## gallium vanadium oxide (Ga₂V₂O₇) (space group #12)
r2SCAN+rVV10 results
conduction-band effective mass: 0.84 m_0

## ZrSn2S5Se (space group Cm)
DFT-LDA results
remark: doubtful
conduction-band effective mass: 1.03 m_0

## ScSeCl (space group Pmmn), sheet, 1 layer
DFT-LDA results
remark: doubtful
conduction-band effective mass: 1.42 m_0

## ordered Cs₀.₅Rb₀.₅CdSb₀.₂₅As₀.₇₅ (space group #107)
hybrid DFT (HSE06) results
conduction-band effective mass: 0.21 m_0